When HfPtGe2 (P4/nmm, No. 129) is calculated with DFT (PBEsol), the lowest optical phonon at the zone centre (negative if imaginary) is 66.06 cm⁻¹.
When strontium scandate (SrSc2O4) (P21/m, No. 11) is calculated with SevenNet-0 (machine-learned potential), the lowest optical phonon at the zone centre (negative if imaginary) is 77.81 cm⁻¹.
When La3Y2LuSb3Bi3 (Cm, No. 8) is calculated with MACE-MPA-0 (machine-learned potential), the lowest optical phonon at the zone centre (negative if imaginary) is 55.10 cm⁻¹.
We ran DFT (PBEsol) on RbScTe2 (R-3m) and found that its lowest optical phonon at the zone centre (negative if imaginary) is 67.88 cm⁻¹.
We ran r²SCAN+rVV10 on boron nitride (BN) (Fmm2, No. 42) (shear strain of +4.5% between the [001] and [100] directions) and found that its lowest optical phonon at the zone centre (negative if imaginary) is 766.9 cm⁻¹.
When C40 niobium disilicide is calculated with HISS, the lowest optical phonon at the zone centre (negative if imaginary) is 154.0 cm⁻¹.
When LaAgMgIn4 (P4/mmm, No. 123) is calculated with WC, the lowest optical phonon at the zone centre (negative if imaginary) is 56.72 cm⁻¹.
When Ru2PtIn (I4/mmm, No. 139) is calculated with DFT (PBEsol), the lowest optical phonon at the zone centre (negative if imaginary) is 143.4 cm⁻¹, the resistivity from phonons at 300 K (in the basal plane) is 19.64 μΩ cm, the resistivity from phonons at 300 K (along c) is 26.46 μΩ cm, the electron-phonon coupling constant λ is 0.411 and the electrons' mean free path at 300 K is 4.892 nm.
We ran DFT (PBEsol) on TiVCo2As2 (P-4m2, No. 115) and found that its lowest optical phonon at the zone centre (negative if imaginary) is 146.6 cm⁻¹.
We ran hybrid DFT (HSE06) on CsScS2 (P63/mmc, No. 194) (-4.5% axial strain along [1-100] at fixed cross-section) and found that its lowest optical phonon at the zone centre (negative if imaginary) is 49.43 cm⁻¹.
When YSi2 (I4/mmm) is calculated with DFT (PBEsol), the lowest optical phonon at the zone centre (negative if imaginary) is 178.7 cm⁻¹.
We ran DFT (LDA) on half-Heusler LiAlSn (F-43m, No. 216) and found that its lowest optical phonon at the zone centre (negative if imaginary) is 265.1 cm⁻¹.